Within HSE06 on r2SCAN geometries, an In atom (bonded to 6 O; 3.24 Å from the defect) at an O vacancy (charge +2; the missing O was bonded to 3 In; nearest metals In at 2.3 Å, In at 2.5 Å, In at 2.7 Å, In at 3.2 Å and Ga at 3.5 Å) in amorphous InGaZnO4 (cooled at 270 K/ps) (remark: such values missed their lab check, which had only other elements; a learned potential made the glass) is found to have a quadrupole coupling C_Q of ¹¹⁵In of 181 MHz.